Calculated properties

1. La<sub>5</sub>Si<sub>2</sub>O<sub>12</sub> in C2/m, no. 12: PBEsol mean atomic volume 14.1 Å³/atom
2. LuCoH3 in Cmcm: HSE06 (remark: doubtful: it includes the strain energy of another functional's geometry) formation energy -0.46 eV atom⁻¹
3. Au<sub>7</sub>Ag<sub>5</sub>(010) slab in C2/m, no. 12, thickness t = 8.6 Å: PBEsol workfunction 4.85 eV
4. Ni<sub>2</sub>CuAl<sub>4</sub> in R-3m, no. 166: PBEsol compression modulus 138 GPa
5. HfCo6Ga5 in Cmmm, (010) surface, 12.2 Å film: HISS (remark: doubtful) net magnetic moment μ 0.71 μB per atom
6. ordered AgGa<sub>2</sub>AsSe<sub>1.5</sub>S<sub>0.5</sub> in C2, no. 5: HSE06 (remark: doubtful: it includes the strain energy of another functional's geometry) mixing energy relative to AgGa<sub>2</sub>AsSe<sub>2</sub> and AgGa<sub>2</sub>AsS<sub>2</sub> in the I-4m2 structure 0.059 meV atom⁻¹
7. Ba<sub>2</sub>AgZn<sub>3</sub>In<sub>4</sub> in C222, no. 21, Cd atom occupying an In lattice site (Cd<sub>In</sub>) (site 2 of 3), sublattice concentration 1/12: PBEsol energy of substitution 0.24 eV
8. Ti<sub>2</sub>RuAl<sub>3</sub>(10-10) slab in P6<sub>3</sub>/mmc, no. 194, thickness t = 4.4 Å: r²SCAN workfunction 3.81 eV
9. Ti<sub>2</sub>Ge(10-10) slab in P-62m, no. 189, thickness t = 17.9 Å: CHGNet 0.3.0 (machine-learned potential) surface energy γ 1.32 J m-2
10. In<sub>4</sub>GeS<sub>3</sub> in Pmmn, no. 59: PBEsol formation energy -0.32 eV atom⁻¹
11. BaLa<sub>2</sub>Se<sub>3</sub>(10-10) slab in P-3m1, no. 164, thickness t = 11.3 Å: r2SCAN+rVV10 surface energy γ 1.27 J m-2
12. Ta<sub>4</sub>Ru(100) slab in I4/m, no. 87, thickness t = 7.2 Å: r2SCAN+D3(BJ) density of states within about 0.2 eV of the Fermi energy 0.777 states/eV per atom